Computed values

Within r2SCAN, Li2CuGe in F-43m is found to have a square root of the Fermi-surface average of v_F² of 9.75 10⁵ m/s, a ħω_p,a of 7.00 eV, a b-axis plasma frequency of 7.00 eV and a plasma frequency for light polarized along c of 7.00 eV. When ZnO (P63mc) is measured, the thermal conductivity is 60 W/(m K) (ceramic, 298 K, 0.5% porosity). Within Boltzmann equation in r2SCAN, zinc(II) oxide (ZnO) in F-43m (temperature: 300, grain: 20) is found to have a mean κ_lat at T = 300 K obtained by solving the phonon Boltzmann equation with r2SCAN force constants of 52.98 W/m-K, a 300 K lattice thermal conductivity (LTC) in the lowest-κ direction from r2SCAN Boltzmann transport calculations of 52.98 W/m-K, a κph anisotropy ratio (max/min, 300 K, r2SCAN-BTE) of 1.00, a mean fractional phonon linewidth at T = 300 K from r²SCAN Boltzmann transport calculations of 0.72 %, an off-diagonal fraction κOD/κL at 300 K (BTE, r2SCAN) of 0.50 % and an average lattice thermal conductivity at 300 K for a grain size of 20 nm (r2SCAN) of 11.7 W/m-K. MgNb2O4 in Pbcn was studied in r2SCAN, where its electronic part of the relative permittivity (εel) equals 8.18, its lowest optical phonon frequency at Γ equals 72 1/cm and its maximum phonon frequency ω_max at Γ (with NAC) equals 735 1/cm. C11b rhenium disilicide was studied in r2SCAN, where its square root of the Fermi-surface average of v_F² equals 7.23 10⁵ m/s, its ħω_p,a equals 5.37 eV, its b-axis plasma frequency equals 5.37 eV and its plasma frequency for light polarized along c equals 8.18 eV.